PBE+D3(BJ) predicts that ZrSSe in P3̄m1 (remark: doubtful: differences from other cells or methods may come from unequal k-meshes, smearings or other settings) has a compression modulus of 36 GPa.
r²SCAN predicts that Ta in Im-3m has a compression modulus of 203 GPa. When Ta (Im-3m) is measured, the bulk modulus is 194 GPa (bcc, isothermal, Birch-Murnaghan fit, static compression).
PET-OMat-S (machine-learned potential) gives the cerium iridium arsenide CeIrAs in P6₃/mmc a compression modulus of 125 GPa.
PET-MAD-S 1.6+D3(BJ) (machine-learned potential) predicts that AgVO3 in Fd-3m (on the lattice of AgSbO3) has a compression modulus of 94 GPa.
GGA-PBEsol gives the magnesium hafnium tantalum oxide MgHfTa₂O₈ in P2 (using the MgTiTa₂O₈ cell parameters) a compression modulus of 206 GPa.
GFN1-xTB (tight binding) gives inverse spinel MgGa2O4 in Imma a compression modulus of 120 GPa. In the lab, MgGa2O4 (spinel, Fd-3m) shows a bulk modulus of 192 GPa (single crystal, 298 K, calculated from measured stiffnesses).
PET-OMAD-S (machine-learned potential) predicts that the platinum selenide PtSe in Fm3̄m (using the PdSe cell parameters) has a compression modulus of 151 GPa.
GGA-PBEsol predicts that the cesium silver gallium fluoride Cs₂AgGaF₆ in Fm3̄m has a compression modulus of 52 GPa.